Calculated properties

## NbNi2 (space group Cmcm), +1.6% biaxial strain in the (001) plane
DFT-r2SCAN results
remark: without LO-TO splitting
top optical phonon: 238 cm⁻¹

## MgCd<sub>3</sub>S<sub>4</sub> (space group R3m, #160), biaxially strained by -3% in the (10-10) plane
PET-OMAD-S (machine-learned potential) results
remark: without LO-TO splitting
top optical phonon: 374 cm⁻¹

## PdSnF<sub>6</sub> (space group R-3, #148), biaxially strained by +0.75% in the (0001) plane
DFT-r2SCAN results
remark: without LO-TO splitting
top optical phonon: 552 cm⁻¹

## HgGaS<sub>2</sub> (space group I4/mcm, #140), in the InGaS<sub>2</sub> lattice
DFT-r2SCAN results
remark: without LO-TO splitting
top optical phonon: 352 cm⁻¹

## V<sub>4</sub>Ge<sub>3</sub>Sn (space group R3m, #160)
DFT-r2SCAN results
remark: without LO-TO splitting
top optical phonon: 308 cm⁻¹

## CuIn3P2S2 (space group P-4m2)
DFT-r2SCAN results
remark: without LO-TO splitting
top optical phonon: 342 cm⁻¹

## Ti2Rh2BiAs (space group P-4m2)
DFT-r2SCAN results
remark: without LO-TO splitting
top optical phonon: 285 cm⁻¹

## Rb<sub>2</sub>CdF<sub>2</sub>Cl<sub>2</sub> (space group I4/mmm, #139)
AM05 results
remark: without LO-TO splitting
top optical phonon: 327 cm⁻¹

## χ-WCo<sub>3</sub>, under uniaxial strain of -3% in the [0001] direction
EAM (force field) results
remark: without LO-TO splitting
top optical phonon: 326 cm⁻¹

## Mg2Al2S2Se3 (space group P-3m1), -4.5% uniaxial strain along [1-100]
r²SCAN+D3(BJ) results
remark: without LO-TO splitting
top optical phonon: 588 cm⁻¹

## Ca2Al2Se5 (space group P-3m1)
r²SCAN+D3(BJ) results
remark: without LO-TO splitting
top optical phonon: 475 cm⁻¹

## Sc<sub>4</sub>AlN<sub>5</sub> (space group I4/m, #87)
DFT-PBEsol results
remark: without LO-TO splitting
top optical phonon: 593 cm⁻¹